Calculated properties

Br2 N1 Nb1 (P2_1/m, no. 11) | r²SCAN+D4 | mass density: 3.91 g/cm³ | E_hull (compound itself excluded from the hull): 20 meV/atom
Rb2Na2Li2Te5 (Imm2) | r2SCAN | mass density: 3.98 g/cm³ | E_hull (compound itself excluded from the hull): 64 meV/atom | atomisation energy per atom: 2.63 eV/atom
Li1 Na1 S1 (P4/nmm, no. 129) | r²SCAN+rVV10 | mass density: 1.99 g/cm³ | E_hull (compound itself excluded from the hull): -16 meV/atom | atomisation energy per atom: 3.35 eV/atom
Be9N (R-3m) | r2SCAN | mass density: 1.86 g/cm³ | E_hull (compound itself excluded from the hull): 281 meV/atom | atomisation energy per atom: 3.92 eV/atom | density of states at the Fermi energy: 0.05 per eV per atom
Ag1 Pd2 Ra2 (Immm, no. 71) | r²SCAN+rVV10 | mass density: 9.24 g/cm³ | E_hull (compound itself excluded from the hull): 21 meV/atom | atomisation energy per atom: 3.47 eV/atom | density of states at the Fermi energy: 0.38 per eV per atom
Ba2AgF6 (I4/mmm) | r²SCAN+rVV10 | mass density: 5.78 g/cm³ | E_hull (compound itself excluded from the hull): 33 meV/atom | atomisation energy per atom: 4.67 eV/atom | density of states at the Fermi energy: 0.07 per eV per atom
Mg4Al3Ge4 (C2/m) | PBEsol | mass density: 3.79 g/cm³ | density of states at the Fermi energy: 0.33 per eV per atom
Rb2Ga12Se13 (Amm2) | r²SCAN+rVV10 | mass density: 4.75 g/cm³ | E_hull (compound itself excluded from the hull): 89 meV/atom | atomisation energy per atom: 3.41 eV/atom
Mg2 Pt4 Si1 (P4/mmm, no. 123) | r2SCAN | mass density: 13.11 g/cm³ | atomisation energy per atom: 5.21 eV/atom | density of states at the Fermi energy: 0.251 per eV per atom
H1 K3 (P-3m1, no. 164) | r²SCAN+rVV10 | mass density: 1.08 g/cm³ | E_hull (compound itself excluded from the hull): 58 meV/atom | atomisation energy per atom: 1.37 eV/atom | density of states at the Fermi energy: 0.39 per eV per atom
thorium monotelluride (ThTe) (P-6m2, no. 187) | r2SCAN | mass density: 9.35 g/cm³ | atomisation energy per atom: 5.34 eV/atom | density of states at the Fermi energy: 0.306 per eV per atom; vs experimental value: ThTe (CsCl type, Pm-3m): density 10.63 g/cm³ (X-ray density)
Hf1 Sc1 Zr2 (P-6m2, no. 187) | PBE | mass density: 7.21 g/cm³ | E_hull (compound itself excluded from the hull): 17 meV/atom | atomisation energy per atom: 5.74 eV/atom | density of states at the Fermi energy: 1.10 per eV per atom
Bi2 Rb1 Rh2 (I4/mmm, no. 139) | r²SCAN+rVV10 | mass density: 8.73 g/cm³ | E_hull (compound itself excluded from the hull): -13 meV/atom | atomisation energy per atom: 3.80 eV/atom | density of states at the Fermi energy: 0.37 per eV per atom
Au1 P1 Si1 (R3m, no. 160) | r²SCAN+rVV10 | mass density: 7.07 g/cm³ | E_hull (compound itself excluded from the hull): -92 meV/atom | atomisation energy per atom: 4.27 eV/atom
palladium ditelluride (PdTe2) (Pa-3, no. 205) | PBEsol | mass density: 8.46 g/cm³ | density of states at the Fermi energy: 0.36 per eV per atom; vs experimental value: PdTe2 (Cd(OH)2 (C6) type, P-3m1): density 8.3 g/cm³ (single crystal, X-ray density)
Ca2 H3 N1 O6 (P-62m, no. 189) | r2SCAN | mass density: 2.77 g/cm³ | E_hull (compound itself excluded from the hull): -5 meV/atom | atomisation energy per atom: 4.44 eV/atom
Ba1 Hg2 Tl6 (P4/mmm, no. 123) | r²SCAN+rVV10 | mass density: 10.88 g/cm³ | E_hull (compound itself excluded from the hull): 54 meV/atom | atomisation energy per atom: 2.15 eV/atom | density of states at the Fermi energy: 0.65 per eV per atom
NiAs-type IrSb | r2SCAN | mass density: 13.34 g/cm³ | E_hull (compound itself excluded from the hull): 95 meV/atom | atomisation energy per atom: 5.07 eV/atom | density of states at the Fermi energy: 0.45 per eV per atom
titanium nitride (TiN) (P6_3/mmc, no. 194) | r2SCAN | mass density: 5.42 g/cm³ | atomisation energy per atom: 6.64 eV/atom | density of states at the Fermi energy: 0.46 per eV per atom; vs experimental value: TiN (NaCl type, Fm-3m): density 5.44 g/cm³, cohesive energy 6.6 eV per atom
CsHS (P4/nmm) | r2SCAN | mass density: 3.43 g/cm³ | E_hull (compound itself excluded from the hull): 18 meV/atom | atomisation energy per atom: 2.91 eV/atom
Be1 Li1 Sb1 (R3m, no. 160) | r²SCAN+rVV10 | mass density: 4.54 g/cm³ | E_hull (compound itself excluded from the hull): 9 meV/atom | atomisation energy per atom: 3.10 eV/atom
H2 Sn1 Ta2 Ti1 (Pmmm, no. 47) | r2SCAN | mass density: 11.31 g/cm³ | E_hull (compound itself excluded from the hull): 60 meV/atom | atomisation energy per atom: 5.00 eV/atom | density of states at the Fermi energy: 0.21 per eV per atom
Co1 H6 I1 Sr2 (R-3m, no. 166) | r²SCAN+rVV10 | mass density: 4.04 g/cm³ | E_hull (compound itself excluded from the hull): -89 meV/atom | atomisation energy per atom: 3.21 eV/atom
Al1 F6 Lu1 (R-3, no. 148) | r2SCAN | mass density: 4.64 g/cm³ | E_hull (compound itself excluded from the hull): 29 meV/atom | atomisation energy per atom: 5.75 eV/atom
dysprosium oxytelluride (Dy2O2Te) (Pnma, no. 62), NM calculation | r2SCAN | mass density: 7.96 g/cm³
B1 Be1 Zr1 (Imma, no. 74) | r²SCAN+rVV10 | mass density: 5.24 g/cm³ | atomisation energy per atom: 6.05 eV/atom | density of states at the Fermi energy: 0.288 per eV per atom
Br1 Cl1 N2 (R3m, no. 160) | r²SCAN+D4 | mass density: 2.04 g/cm³ | E_hull (compound itself excluded from the hull): 54 meV/atom
In3 Li1 P2 S2 (P-4m2, no. 115) | r²SCAN+rVV10 | mass density: 4.14 g/cm³ | E_hull (compound itself excluded from the hull): 11 meV/atom | atomisation energy per atom: 3.58 eV/atom
C1 Ir1 Sc1 (P2_13, no. 198) | r2SCAN | mass density: 10.14 g/cm³ | E_hull (compound itself excluded from the hull): 198 meV/atom | atomisation energy per atom: 6.81 eV/atom | density of states at the Fermi energy: 0.31 per eV per atom
Au2 Ge1 S3 (Cmc2_1, no. 36) | r2SCAN | mass density: 5.55 g/cm³ | E_hull (compound itself excluded from the hull): 47 meV/atom | atomisation energy per atom: 3.47 eV/atom
Ba2 O6 Pa1 Y1 (R-3, no. 148) | r2SCAN | mass density: 6.85 g/cm³ | atomisation energy per atom: 6.80 eV/atom
Ga3 P2 Si5 (Pmm2, no. 25) | PBEsol | mass density: 3.35 g/cm³ | density of states at the Fermi energy: 0.10 per eV per atom